formula & space group & system & theory & result \\
\hline
VPt2S6 & P-3m1, no. 164 & Sb_V, site fraction 1/4 & r2SCAN+rVV10 & lattice constant a 3.520 Å; lattice constant c 16.00 Å; mean distance from the doped site to its 6 nearest neighbours 2.517 Å; change in volume per atom 3.032 % \\
Ca2PtPdSn4 & Amm2, no. 38 & Ag_Pd, site fraction 1/4 & r2SCAN & lattice constant a 7.427 Å; lattice constant b 4.458 Å; lattice constant c 11.29 Å; mean distance from the doped site to its 9 nearest neighbours 3.020 Å; change in volume per atom 0.921 % \\
Hg3SeTe2 & P3m1 & Sb substituting for Te (site 3 of 4), 1 in 16 & r2SCAN & lattice constant a 4.548 Å; lattice constant c 22.39 Å; mean distance from the doped site to its 4 nearest neighbours 2.736 Å; change in volume per atom -0.203 % \\
RbH2OF & Pnma, no. 62 & - & PBEsol & lattice constant a 7.915 Å; lattice constant b 4.148 Å; lattice constant c 8.417 Å; density 2.944 g/cm³; mean distance to the nearest neighbour 1.484 Å; shortest distance between two atoms 1.006 Å \\
SnSi3CGe3 & Pmm2 & N substituting for C, 1 in 4 & r2SCAN & lattice constant a 3.809 Å; lattice constant b 7.688 Å; lattice constant c 5.319 Å; mean distance from the doped site to its 4 nearest neighbours 2.153 Å; change in volume per atom 0.433 % \\
Nb2TiVO8 & Cmmm, no. 65 & - & r2SCAN & lattice constant a 6.581 Å; lattice constant b 6.679 Å; lattice constant c 6.063 Å; density 5.142 g/cm³; mean distance to the nearest neighbour 1.984 Å; shortest distance between two atoms 1.962 Å \\
In8Te3Se4S & P3m1 & - & r2SCAN+D3(BJ) & lattice constant a 4.119 Å; lattice constant c 34.35 Å \\
baddeleyite-type TiO2 & P21/c, no. 14 & Sb_Ti, site fraction 1/8 & r2SCAN & lattice constant a 4.854 Å; lattice constant b 4.888 Å; lattice constant c 5.093 Å; mean distance from the doped site to its 7 nearest neighbours 2.066 Å; change in volume per atom 2.628 % \\
Sr3GeO5 & I4/mcm, no. 140 & Sn_Ge, site fraction 1/4 & r2SCAN & lattice constant a 6.887 Å; lattice constant c 11.45 Å; mean distance from the doped site to its 4 nearest neighbours 1.924 Å; change in volume per atom 2.045 % \\
Sr3Mg2In9 & C2/m & - & r2SCAN & lattice constant a 15.24 Å; lattice constant b 10.99 Å; lattice constant c 4.856 Å \\
BaSrCuGe & - & (11-20) film, thickness ≈ 9 Å, indices referred to the ordered cell & PBEsol & lattice constant a 7.486 Å; lattice constant b 8.707 Å; mean distance to the nearest neighbour 2.752 Å; height between the outermost atoms 6.939 Å \\
Hf2AlSi2 & Immm, no. 71 & - & r2SCAN & lattice constant a 3.842 Å; lattice constant b 5.566 Å; lattice constant c 7.756 Å \\
CuBSe2 & C2/m, no. 12 & - & r2SCAN & lattice constant a 10.08 Å; lattice constant b 7.284 Å; lattice constant c 4.069 Å \\
YSi3 & I4/mmm, no. 139 & - & r2SCAN & lattice constant a 7.212 Å; lattice constant c 10.85 Å \\
CoSn2 & I4/mcm & Ta substituting for Sn, 1 in 16 & r2SCAN & lattice constant a 6.272 Å; lattice constant c 5.431 Å; mean distance from the doped site to its 15 nearest neighbours 3.090 Å; change in volume per atom -1.169 % \\
Hf3Zr5N8 & R-3m & - & r2SCAN & lattice constant a 6.444 Å; lattice constant c 15.87 Å \\
wolframite-type ScNbO4 & P2/c & Ir substituting for Nb, 1 in 4 & HSE06 & lattice constant a 4.783 Å; lattice constant b 5.653 Å; lattice constant c 5.100 Å; mean distance from the doped site to its 6 nearest neighbours 1.960 Å; change in volume per atom -0.604 % \\
TiCuAl2 & Cm, no. 8 & Hf_Ti, site fraction 1/9 & r2SCAN & lattice constant a 4.854 Å; lattice constant b 2.804 Å; lattice constant c 9.050 Å; mean distance from the doped site to its 12 nearest neighbours 2.839 Å; change in volume per atom 1.062 % \\
MoP & P3m1, no. 156 & Pt_Mo, site fraction 1/18 & r2SCAN & lattice constant a 3.240 Å; lattice constant c 3.190 Å; mean distance from the doped site to its 6 nearest neighbours 2.505 Å; change in volume per atom 0.569 % \\
Nb2CuAl3 & R-3m, no. 166 & - & r2SCAN & lattice constant a 5.124 Å; lattice constant c 11.91 Å; density 6.076 g/cm³; mean distance to the nearest neighbour 2.616 Å; mean distance from Cu to its 6 nearest neighbours 2.475 Å \\
TiIrAu & - & (100) film, about 13 Å thick (on the ordered crystal's own axes) & PBEsol & lattice constant a 2.901 Å; lattice constant b 7.355 Å; mean distance to the nearest neighbour 2.634 Å; height between the outermost atoms 11.61 Å \\
Hf2NiSi2 & P4/mbm, no. 127 & - & r2SCAN & lattice constant a 6.178 Å; lattice constant c 4.066 Å \\
Hg5Zn2Te7 & F222, no. 22 & - & r2SCAN & lattice constant a 6.429 Å; lattice constant b 6.432 Å; lattice constant c 45.30 Å \\
La5YO9 & P31m, no. 157 & Sc_La (7-fold site), site fraction 1/10 & r2SCAN & lattice constant a 6.692 Å; lattice constant c 6.048 Å; mean distance from the doped site to its 7 nearest neighbours 2.437 Å; change in volume per atom -2.152 % \\
ordered GeS1.5Se0.5 & Cm, no. 8 & I_Se, doped with 16.7% iodine & r2SCAN+D3(BJ) & lattice constant a 10.75 Å; lattice constant b 5.952 Å; lattice constant c 6.094 Å; mean distance from the doped site to its 2 nearest neighbours 2.742 Å; change in volume per atom 2.050 % \\
SrPbCdO2Cl2 & Cm & Br substituting for Cl (next to 2 Cd and 2 Sr), 1 in 8 & HSE06 & lattice constant a 12.29 Å; lattice constant b 3.917 Å; lattice constant c 7.578 Å; mean distance from the doped site to its 4 nearest neighbours 3.154 Å; change in volume per atom 1.190 % \\
ScAuSn & P-62m & - & r2SCAN & lattice constant a 7.316 Å; lattice constant c 4.097 Å; density 9.458 g/cm³; mean distance to the nearest neighbour 2.785 Å; mean distance from Sn to its 12 nearest neighbours 3.120 Å \\
Ba2Au4AlGe3 & P-4m2 & Sr substituting for Ba, 12.5% Sr & r2SCAN & lattice constant a 4.569 Å; lattice constant c 10.76 Å; mean distance from the doped site to its 16 nearest neighbours 3.484 Å; change in volume per atom -0.822 % \\
MnBi2S4 & I41/amd & Ag substituting for Mn, 1 in 4 & PBEsol & lattice constant a 7.871 Å; lattice constant c 11.12 Å; mean distance from the doped site to its 4 nearest neighbours 2.492 Å; change in volume per atom 0.439 % \\
Pd & Fm-3m & Ta substituting for Pd, 3.7% Ta & r2SCAN & lattice constant a 3.911 Å; mean distance from the doped site to its 12 nearest neighbours 2.731 Å; change in volume per atom 0.182 % \\
ordered Si0.5Ge0.5 & P3m1, no. 156 & S_Ge (site 1 of 3), site fraction 1/12 & r2SCAN & lattice constant a 3.923 Å; lattice constant c 9.619 Å; mean distance from the doped site to its 4 nearest neighbours 2.519 Å; change in volume per atom 0.166 % \\
BaMoO4 & I41/amd & - & HSE06 & lattice constant a 8.030 Å; lattice constant c 7.132 Å \\